Calculated properties

| Compound | Symmetry | System | Method | Remark | Result |
|---|---|---|---|---|---|
| monoclinic ZrO2 | P21/c | N on O's site next to Ti on Zr's site, charge +2, spin 1/2, on the O site with 3 Zr at a mean 2.09 Å, about C1 symmetry, nucleus: Zr with 6 O at 2.05 to 2.27 Å and 1 N at 2.37 Å, 2.37 Å from the atom with the most spin | HSE | hardly checked against measurements for such a metal; the isotropic part lacks core polarization | b(⁹¹Zr) (axial hf coupling, A∥ = a + 2b) 0.37 MHz |
| Mg_S in free-standing monolayer 2H-MoS₂ | - | - | r2SCAN+rVV10 | such values missed their lab check | transition level ε(0/-) measured from the VBM 1.67 eV; transition level ε(0/-) measured down from the CBM 0.10 eV; vacuum-aligned ε(0/-1) -4.49 eV |
| gaseous HtBu-amd | - | name: N,N'-di-tert-butylacetamidine | G0W0@ωB97X-D3(BJ)//ωB97X-D3(BJ) | - | negative of the energy of occupied level 13 relative to vacuum, counted from the highest, degenerate levels grouped 15.3 eV; negative of the energy of occupied level 14 relative to vacuum, counted from the highest, degenerate levels grouped 15.8 eV; negative of the energy of occupied level 15 relative to vacuum, counted from the highest, degenerate levels grouped 16.3 eV; negative of the energy of occupied level 16 relative to vacuum, counted from the highest, degenerate levels grouped 17.2 eV; negative of the energy of occupied level 17 relative to vacuum, counted from the highest, degenerate levels grouped 18.8 eV; negative of the energy of occupied level 18 relative to vacuum, counted from the highest, degenerate levels grouped 19.6 eV |
| H-terminated Ge(100)-(2×1) (one H per dimer atom) | - | etch step (*Ge)2(*GeH)Ge(OH) + HF(g) → (*Ge)2GeF(OH) + *GeH2 (HF breaking the Ge-Ge dimer bond), 1.28 nm² cell | transition-state theory on rev-vdW-DF2//r2SCAN+rVV10 | r2SCAN+rVV10 missed its lab check on barriers | log10 of the reaction rate per free site in s⁻¹ from the gas phase at 1 Torr and 25 °C -9.5; log10 of the reaction rate per free site in s⁻¹ from the gas phase at 1 Torr and 250 °C -4.2; log10 of the reaction rate per free site in s⁻¹ from the gas phase at 1 Torr and 600 °C -1.3; decadic logarithm of the barrier-crossing rate constant in s⁻¹ from the adsorbed state at 25 °C -9.4; decadic logarithm of the barrier-crossing rate constant in s⁻¹ from the adsorbed state at 250 °C 0.2; decadic logarithm of the barrier-crossing rate constant in s⁻¹ from the adsorbed state at 600 °C 5.3 |
| surface reaction CH₃OH(ads) → CH₃O(ads) + H(ads) on Cp-covered Ru(0001) (1.9 Cp nm⁻²) | - | 1.59 nm² cell | harmonic transition-state theory on RPBE//rev-vdW-DF2 | - | log10 of the reverse rate constant in s⁻¹ at 300 °C, per site at unit coverages 5.1 |
| amorphous La2Si2O7 | - | reaction Si-O + H2 → Si-H + H-O of one molecule with one Si-O bond, at one 1.59 Å bond picked for a low transition state, with the attacked Si bonded to 4 O, and the leaving O to 1 Si and 2 La at angles of 94° and 114° to the bond | rev-vdW-DF2 on r2SCAN+rVV10 geometries | not checked against measurements; a learned potential made the glass; the search is unsure in glasses with a metal | energy of the pre-reaction complex relative to the gas-phase molecule and the bare glass -0.03 eV |
| InAlP₂ (P-4m2) with 1.56% of the P sites occupied by Ge (3.4×10²⁰ cm⁻³) | - | ordered alloy, periodic array of neutral dopants, at the undoped r2SCAN lattice, no spin-orbit coupling | r²SCAN | not checked against measurements | magnetic moment per dopant atom 0.99 Bohr magnetons; Ge local moment 0.19 Bohr magnetons; magnetic moment on the neighbours of Ge 0.11 Bohr magnetons |
| hafnium orthosilicate | I4₁/amd | Mn substitutional on Hf, net spin 5 μB at charge +2 and 4 μB at charge +1 | DD-r2SCAN | the spin is unsure; one vibration describes it poorly; the carrier changes its orbital on the way; from an extrapolated curve; such barriers missed their lab check, and real ones can be far lower | ΔEb for hole capture, q = +1 (classical, from potential energy curves along the configuration coordinate) 0.09 eV; Marcus hole-capture barrier, q = +1 0.09 eV |